{"formula": "La4PdPS2", "sg": "No. 10", "xc": "HSE", "mean density of states in a window of roughly ±0.4 eV centred on E_F [states/eV per atom]": 0.464, "Voigt–Reuss–Hill shear modulus [GPa]": 35.70, "Hill Young's modulus E_H [GPa]": 92.49, "Poisson's ratio from the Hill-averaged bulk and shear moduli": 0.296, "polycrystalline longitudinal elastic wave velocity v_l [km s⁻¹]": 4.562, "S-wave velocity of the polycrystalline material [km s⁻¹]": 2.458}
{"formula": "Pd2Au3In8", "sg": "No. 65", "xc": "GGA-PBEsol", "formation energy per atom [eV atom⁻¹]": -0.28}
{"formula": "iridium diboride", "sg": "No. 59", "xc": "MACE-MPA-0 (machine-learned potential)", "remark": "doubtful: it relaxed to a cell whose proportions differ from the given one's by over 8%", "V/N [Å^3/atom]": 9.4}
{"formula": "MgHg3Zn2Te6", "sg": "No. 156", "case": "neutral Zn-site vacancy (site 1 of 2), relative to the pure elements, supercell of 36 atoms", "xc": "HSE", "remark": "doubtful: it includes the strain energy of another functional's geometry", "ΔE_f [eV]": 3.15}
{"formula": "Hf2TiNbN4(100) surface", "sg": "No. 119", "case": "8.8 Å thick", "xc": "GGA-PBEsol", "mean density of states in a window of roughly ±0.2 eV centred on E_F [states/eV per atom]": 0.437}
{"formula": "Al3AsSb2", "sg": "No. 6", "case": "Si incorporated on the Al sublattice (site 4 of 6), sublattice concentration 1/12", "xc": "rSCAN", "remark": "doubtful: it includes the strain energy of another functional's geometry", "substitution energy [eV]": 1.86}
{"formula": "ordered Mg0.5Zn0.5La2", "sg": "No. 123", "case": "Ca incorporated on the Mg sublattice, sublattice concentration 1/4", "xc": "HSE", "substitution energy [eV]": 0.77}
{"formula": "Zr3SSe3Te2", "sg": "P3m1", "case": "As substituting for Te (site 1 of 2), 1 in 8", "xc": "MS-PBEl", "remark": "doubtful: it includes the strain energy of another functional's geometry", "substitution energy [eV]": 1.09}
{"formula": "zircon-type bismuth vanadate", "xc": "DD-RSH-CAM", "calculated maximum gap around the Fermi energy [eV]": 4.655, "calculated E_LUMO − E_HOMO [eV]": 4.655}
{"formula": "Sr2Mg4Sn3Bi", "sg": "No. 115", "case": "neutral Sr-site vacancy, supercell of 30 atoms", "xc": "TASK", "mean density of states in a window of roughly ±0.4 eV centred on E_F [states/eV per atom]": 0.248}
{"formula": "Ca3Al2O6", "sg": "I4/mmm", "xc": "GGA-PBEsol", "elastic stiffness coefficient c13 [GPa]": 64.25, "elastic stiffness coefficient c33 [GPa]": 266.9, "elastic stiffness coefficient c44 [GPa]": 74.74, "Poisson's ratio from the Hill-averaged bulk and shear moduli": 0.278}
{"formula": "ordered Hf0.75Ti0.25P", "sg": "No. 156", "xc": "SevenNet-0 (machine-learned potential)", "formation energy per atom [eV atom⁻¹]": -1.28}